Si4GeSn3 (P-43m) by DFT-PBEsol => ν<sub>H</sub> 0.241, Vickers hardness (empirical model) 6.147 GPa, polycrystalline longitudinal sound velocity 5.205 km s⁻¹, polycrystalline shear wave velocity 3.038 km s⁻¹, Debye temperature Θ<sub>D</sub> from the average sound velocity 341.0 K
EuMg2Ag (Cmcm) by DFT-r2SCAN => ν<sub>H</sub> 0.268, polycrystalline longitudinal sound velocity 3.620 km s⁻¹, polycrystalline shear wave velocity 2.039 km s⁻¹, Debye temperature Θ<sub>D</sub> from the average sound velocity 229.5 K
TaMoAs<sub>2</sub> (Imm2) by DFT-PBEsol => ν<sub>H</sub> 0.276, polycrystalline longitudinal sound velocity 5.569 km s⁻¹, polycrystalline shear wave velocity 3.098 km s⁻¹, Debye temperature Θ<sub>D</sub> from the average sound velocity 404.1 K
TiCuGaAl (Pmmm) by DFT-PBEsol => ν<sub>H</sub> 0.246, polycrystalline longitudinal sound velocity 6.210 km s⁻¹, polycrystalline shear wave velocity 3.603 km s⁻¹, Debye temperature Θ<sub>D</sub> from the average sound velocity 492.6 K
Zr<sub>6</sub>InAl (Pm-3) by DFT-PBEsol => ν<sub>H</sub> 0.289, polycrystalline longitudinal sound velocity 5.074 km s⁻¹, polycrystalline shear wave velocity 2.764 km s⁻¹, Debye temperature Θ<sub>D</sub> from the average sound velocity 332.2 K
Au2ZnIn2Se4S (Cm) by DFT-r2SCAN => ν<sub>H</sub> 0.365, polycrystalline longitudinal sound velocity 3.074 km s⁻¹, polycrystalline shear wave velocity 1.417 km s⁻¹, Debye temperature Θ<sub>D</sub> from the average sound velocity 160.5 K
Cs<sub>3</sub>SO<sub>4</sub>F (P-43m) by DFT-PBEsol => ν<sub>H</sub> 0.307, polycrystalline longitudinal sound velocity 3.167 km s⁻¹, polycrystalline shear wave velocity 1.672 km s⁻¹, Debye temperature Θ<sub>D</sub> from the average sound velocity 196.5 K
Ba<sub>2</sub>NiCuAs<sub>2</sub> (P-6m2) by DFT-PBEsol => ν<sub>H</sub> 0.279, polycrystalline longitudinal sound velocity 4.117 km s⁻¹, polycrystalline shear wave velocity 2.280 km s⁻¹, Debye temperature Θ<sub>D</sub> from the average sound velocity 263.6 K
TiNi<sub>4</sub>Pt (F-43m) by DFT-PBEsol => ν<sub>H</sub> 0.293, polycrystalline longitudinal sound velocity 5.873 km s⁻¹, polycrystalline shear wave velocity 3.179 km s⁻¹, Debye temperature Θ<sub>D</sub> from the average sound velocity 464.1 K
MgZnSe2 (Pmn21) by DFT-PBEsol (remark: doubtful: two programs disagree under PBEsol) => ν<sub>H</sub> 0.263
BaLaSc<sub>2</sub>O<sub>6</sub> (Fm-3m) by DFT-HSE06 => ν<sub>H</sub> 0.293, polycrystalline longitudinal sound velocity 6.638 km s⁻¹, polycrystalline shear wave velocity 3.594 km s⁻¹, Debye temperature Θ<sub>D</sub> from the average sound velocity 497.6 K
CsTaF6 (Fm-3m) by DFT-PBEsol => ν<sub>H</sub> 0.363
Mg<sub>2</sub>Sc<sub>6</sub>O (Fm-3m) by HISS => ν<sub>H</sub> 0.217, polycrystalline longitudinal sound velocity 6.600 km s⁻¹, polycrystalline shear wave velocity 3.967 km s⁻¹, Debye temperature Θ<sub>D</sub> from the average sound velocity 473.4 K
TiPtSi (F-43m) by DFT-PBEsol => ν<sub>H</sub> 0.319, polycrystalline longitudinal sound velocity 5.559 km s⁻¹, polycrystalline shear wave velocity 2.864 km s⁻¹, Debye temperature Θ<sub>D</sub> from the average sound velocity 374.4 K
MgInGa4Se8 (F-43m) by DFT-PBEsol => ν<sub>H</sub> 0.402
Mg2Sc6N (Fm-3m) by DFT-HSE06 => ν<sub>H</sub> 0.195, polycrystalline longitudinal sound velocity 6.732 km s⁻¹, polycrystalline shear wave velocity 4.144 km s⁻¹, Debye temperature Θ<sub>D</sub> from the average sound velocity 491.9 K
cubic perovskite CaSnO<sub>3</sub> (Pm-3m) by DFT-PBEsol => ν<sub>H</sub> 0.270, polycrystalline longitudinal sound velocity 7.272 km s⁻¹, polycrystalline shear wave velocity 4.080 km s⁻¹, Debye temperature Θ<sub>D</sub> from the average sound velocity 574.5 K [experiment: CaSnO3 (orthorhombic, Pnma): longitudinal speed of sound 6.97 km/s (polycrystal); CaSnO3 (perovskite structure, Pnma): transverse speed of sound 3.87 km/s (polycrystal)]
Zr4GaN3 (Pm-3m) by DFT-HSE06 => ν<sub>H</sub> 0.246, polycrystalline longitudinal sound velocity 7.143 km s⁻¹, polycrystalline shear wave velocity 4.147 km s⁻¹, Debye temperature Θ<sub>D</sub> from the average sound velocity 569.2 K
Cr2MoRu (R-3m) by MACE-MPA-0 (machine-learned potential) => ν<sub>H</sub> 0.347, polycrystalline longitudinal sound velocity 6.055 km s⁻¹, polycrystalline shear wave velocity 2.930 km s⁻¹, Debye temperature Θ<sub>D</sub> from the average sound velocity 413.7 K
TiMoGe2 (Imm2) by DFT-PBEsol => ν<sub>H</sub> 0.343, polycrystalline longitudinal sound velocity 5.515 km s⁻¹, polycrystalline shear wave velocity 2.698 km s⁻¹, Debye temperature Θ<sub>D</sub> from the average sound velocity 365.4 K
Zn<sub>2</sub>Sc<sub>6</sub>O (Fm-3m) by HSEsol => ν<sub>H</sub> 0.214, polycrystalline longitudinal sound velocity 6.219 km s⁻¹, polycrystalline shear wave velocity 3.750 km s⁻¹, Debye temperature Θ<sub>D</sub> from the average sound velocity 468.7 K
Ba<sub>2</sub>ScAsO<sub>6</sub> (Fm-3m) by SOGGA => ν<sub>H</sub> 0.233, polycrystalline longitudinal sound velocity 6.859 km s⁻¹, polycrystalline shear wave velocity 4.047 km s⁻¹, Debye temperature Θ<sub>D</sub> from the average sound velocity 573.7 K
cubic perovskite CaNbO<sub>3</sub> by DFT-r2SCAN => ν<sub>H</sub> 0.339, polycrystalline longitudinal sound velocity 7.809 km s⁻¹, polycrystalline shear wave velocity 3.858 km s⁻¹, Debye temperature Θ<sub>D</sub> from the average sound velocity 551.7 K
MoRhAg (Imm2) by DFT-PBEsol => ν<sub>H</sub> 0.307, polycrystalline longitudinal sound velocity 5.644 km s⁻¹, polycrystalline shear wave velocity 2.978 km s⁻¹, Debye temperature Θ<sub>D</sub> from the average sound velocity 403.2 K